Calculated properties

PBE+D3(BJ) gives monoclinic Nb3WS5Te3 (Cm, monoclinic) an average distance between W and its 3 nearest neighbours of 2.420 angstrom and an average distance between Nb and its 3 nearest neighbours of 2.438 angstrom.

GGA-PBEsol predicts that a neutral H interstitial in YAlO3 (R32) (40-atom cell) has a theoretical maximum bandgap in the neighbourhood of the Fermi energy of 3.598 eV and a theoretical highest occupied to lowest unoccupied eigenvalue gap of 0.200 eV.

GGA-PBE predicts that rhombohedral CuZn (10-10) (R-3m, rhombohedral) (4.5 Å slab) has a work function of 4.37 eV.

GGA-PBE predicts that a two-dimensional structure of Tl4HF3 (remark: doubtful) has a valence band maximum below the vacuum level of 4.30 eV.